{"formula": "BInP2", "sg": "No. 164", "xc": "rev-vdW-DF2", "electronic density of states near the Fermi level (within about 0.2 eV) [states/eV per atom]": 0.355}
{"formula": "A15 Nb3Al", "sg": "Pm-3n", "case": "-0.5% uniaxial strain along [110]", "xc": "GGA-PBE", "remark": "doubtful: the cells may differ in a second way, such as a distortion that only some of them made, so their differences needn't come from the stated change", "electronic density of states near the Fermi level (within about 0.2 eV) [states/eV per atom]": 1.466, "strain energy per atom [meV per atom]": -1.780, "uniaxial stress (+ tensile, − compressive) [GPa]": 0.817}
{"formula": "Co5Ru", "sg": "No. 38", "xc": "WC", "electronic density of states near the Fermi level (within about 0.2 eV) [states/eV per atom]": 1.176, "spin polarization P close to the Fermi level [%]": -9.49, "largest on-site spin moment [Bohr magnetons]": 1.695}
{"formula": "Co3Fe2Ni3", "sg": "No. 115", "case": "(001) biaxial strain, ε_∥ = -2.4%, ε_⊥ = 0", "xc": "GGA-PBEsol", "electronic density of states near the Fermi level (within about 0.2 eV) [states/eV per atom]": 0.743, "spin polarization P close to the Fermi level [%]": -53.53, "largest on-site spin moment [Bohr magnetons]": 2.637, "strain energy per atom [meV per atom]": 22.02, "mean in-plane normal stress in the tension-positive convention [GPa]": -13.66}
{"formula": "Ag2CuNi3Sn2", "sg": "No. 6", "xc": "GGA-PBEsol", "electronic density of states near the Fermi level (within about 0.2 eV) [states/eV per atom]": 0.483}
{"formula": "CrN3NbTi", "sg": "No. 156", "case": "(0001) biaxial strain, ε = -1%", "xc": "GGA-PBEsol", "electronic density of states near the Fermi level (within about 0.2 eV) [states/eV per atom]": 0.412, "spin polarization P close to the Fermi level [%]": -4.47, "largest on-site spin moment [Bohr magnetons]": 2.220, "strain energy per atom [meV per atom]": 3.278, "mean in-plane normal stress in the tension-positive convention [GPa]": -5.332}
{"formula": "CuO4Sn3", "sg": "No. 99", "case": "(001) biaxial strain, ε = +1%", "xc": "r²SCAN+rVV10", "electronic density of states near the Fermi level (within about 0.2 eV) [states/eV per atom]": 0.206, "strain energy per atom [meV per atom]": 2.097, "mean in-plane normal stress in the tension-positive convention [GPa]": 2.158}
{"formula": "CsCl-type AuMg", "xc": "MS2", "electronic density of states near the Fermi level (within about 0.2 eV) [states/eV per atom]": 0.267, "Fermi-surface average of v_F [10⁵ m/s]": 13.09}
{"formula": "HfNbO6Sr2", "sg": "No. 123", "case": "pressure: 9 GPa", "xc": "GGA-PBEsol", "electronic density of states near the Fermi level (within about 0.2 eV) [states/eV per atom]": 0.197}
{"formula": "NbS4Ti", "sg": "No. 187", "xc": "r²SCAN+D3(BJ)", "electronic density of states near the Fermi level (within about 0.2 eV) [states/eV per atom]": 0.473}
{"formula": "NaCl-type thulium monophosphide", "xc": "r²SCAN", "remark": "doubtful", "electronic density of states near the Fermi level (within about 0.2 eV) [states/eV per atom]": 2.526}
{"formula": "PtSTe", "case": "two-dimensional (2D) nanosheet", "xc": "WC", "electronic density of states near the Fermi level (within about 0.2 eV) [states/eV per atom]": 1.142}